Computed values

r2SCAN predicts that PtAu3 in R-3m has an elastic stiffness constant C11 of 249 GPa, an elastic stiffness constant C12 of 156 GPa, an elastic stiffness constant C13 of 148 GPa, an elastic stiffness constant C33 of 225 GPa, an elastic stiffness constant C44 of 19.7 GPa and an elastic stiffness constant C14 of 7.9 GPa. r2SCAN gives RbLiB2Cl8 in R-3 an electron effective mass in the ab plane of 1.3 m_e and an effective electron mass in the c direction of 9.1 m_e. r2SCAN gives La2NiZn in P2_1/m an absolute value of eQV_zz/h at the zinc nucleus of 20.2 MHz and a maximum zinc nuclear quadrupole resonance (NQR) frequency of 5.74 MHz. r2SCAN+U predicts that Rb3CrV2O8 in P-3m1 has a spacing between the uppermost valence band and the next one of like spin of 0.07 eV. r2SCAN predicts that FePd5Pt2 in Pbam has a g(EF) of 0.86 per eV per atom. r2SCAN predicts that Sc2Ti3TaN6 in C2/m has a plasma energy ħω_p of 5.23 eV, a √⟨v_F²⟩ of 5.87 ×10⁵ m/s, a bulk resistivity × electron mean free path of 11.1 ×10⁻¹⁶ Ω m², a ħω_p,min of 4.40 eV, a Drude plasma energy (maximum over directions) of 5.97 eV and a best-axis ρλ of 8.63 ×10⁻¹⁶ Ω m². r2SCAN predicts that V2Fe3Zn in P4/mmm has an imaginary part of the interband dielectric function at 3 eV of 20 and an imaginary part of the interband dielectric function at 5 eV of 9.1. r2SCAN gives Pd3In2As in Cmcm an E_f of -0.5 eV atom⁻¹. r2SCAN predicts that MnPaSe3 in Cmcm has an electric field gradient (EFG) Vzz at manganese nuclei of -3.79 ×10²¹ V/m², a (Vxx − Vyy)/Vzz at the Mn site of 0.01, an absolute value of eQV_zz/h at the manganese nucleus of 30.2 MHz and a maximum manganese nuclear quadrupole resonance (NQR) frequency of 9.06 MHz. r2SCAN gives Hf2RhZn in P4/mmm a worst-axis resistivity scaling figure of merit ρ0 × λ of 14.7 ×10⁻¹⁶ Ω m². r2SCAN+rVV10 predicts that BaCuSb in P6_3/mmc has a K/μ of 1.51, a longitudinal acoustic velocity of 3.94 km/s, a transverse elastic wave velocity vt of 2.34 km/s, a Debye-averaged speed of sound of 2.59 km/s, a Debye temperature of 252 K and a minimum lattice thermal conductivity κ_min of 0.51 W/(m K). r2SCAN+U predicts that Sr4Nb3MoO12 in Im-3m (remark: metallic, and in good metals electrons carry most of the heat) has a K/μ of 2.09, a longitudinal acoustic velocity of 7.13 km/s, a transverse elastic wave velocity vt of 3.85 km/s, a Debye-averaged speed of sound of 4.30 km/s, a Debye temperature of 541 K and a minimum lattice thermal conductivity κ_min of 1.5 W/(m K). r2SCAN shifted to the HSE06 gap + spin-orbit coupling gives SrPbU2O8 in R-3m a refractive index n (λ → ∞) of 2.39, an ε_inf of 5.73, an index of refraction at 589 nm of 2.54, a long-wavelength Δn of 0.001, a refractive-index anisotropy at 589 nm of 0.061 and an Abbe number Vd of 12. r2SCAN gives Ca3PN in Pnma a mean Bader basin volume V_Bader of Ca of 14.1 Å3, a mean Bader basin volume V_Bader of P of 42.0 Å3 and a mean Bader basin volume V_Bader of N of 19.9 Å3. r2SCAN predicts that Ba3In8Ga3 in C2/m has a worst-axis resistivity scaling figure of merit ρ0 × λ of 23.7 ×10⁻¹⁶ Ω m². r2SCAN gives Y2Rh4SnGe3 in P-4m2 an electric field gradient (EFG) Vzz at yttrium nuclei of 3.38 ×10²¹ V/m², a (Vxx − Vyy)/Vzz at the Y site of 0.24, an electric field gradient (EFG) Vzz at tin nuclei of -13.0 ×10²¹ V/m² and a (Vxx − Vyy)/Vzz at the Sn site of 0.00. r2SCAN+U predicts that SrTiF5 in C2/c has a shortest Ti–F bond length of 1.90 Å and a shortest Sr–F bond length of 2.44 Å. HSE06 gives Cs3RbMn2Br8 in P-3m1 a calculated band-gap energy of 4.8 eV. r2SCAN gives CrRuAs in P-62m an average Cr Bader charge of 0.98 e, an average Ru Bader charge of -0.36 e and an average As Bader charge of -0.62 e. r2SCAN gives NaCuMgS2 in P2/c a hole effective mass along a direction 6° from [101] of 0.99 m_e, a hole effective mass along the b axis of 1.5 m_e and a hole effective mass along a direction 7° from [10−1] of 2.9 m_e. r2SCAN gives Na2Sc2PaS6 in C2/m an electron effective mass of 1.40 m_e. r2SCAN gives NbPdGa in I4mm a number of electrons in occupied 4d states per Nb atom of 4.3, a centroid of the occupied Nb 4d PDOS (EF = 0) of -2.34 eV, a number of electrons in occupied 4d states per Pd atom of 9.2, a centroid of the occupied Pd 4d PDOS (EF = 0) of -3.81 eV, a number of electrons in occupied 4s states per Ga atom of 1.0 and a centroid of the occupied Ga 4s PDOS (EF = 0) of -7.52 eV. r2SCAN gives BaMg2PdZn in P4/mmm a CIELAB lightness L* of 73, an a* coordinate in CIELAB color space of 0.00, a b* of -7 and a CIELAB chroma C* of 7. r2SCAN gives SrCu10In in Pmmm an unscreened intraband plasma energy of 5.49 eV, a minimum unscreened ħω_p over polarizations of 5.05 eV, a ħω of the lowest plasmon of 8.95 eV, a localized surface plasmon resonance quality factor −ε1/ε2 at 633 nm of 0.95, a solar absorptance of an opaque sample of 27 % and a fraction of daylight transmitted by a 10-nm-thick film of 32 %.